At the RPBE level, interfacial diffusion of Bi at the Cu(111)/TaN(0001) coincidence interface with N-terminated WC-type TaN (4:3 coincidence cell, rotation angle 30°, TaN strained by -0.6% and -0.6%) (remark: the same calculation in r2SCAN missed its lab check; an idealized interface) shows an energy of the substitutional Bi above the most stable state of Bi there of 0.30 eV and an energy of the pair of substitutional Bi and a vacancy on Cu sites above the most stable state of Bi there of 0.00 eV.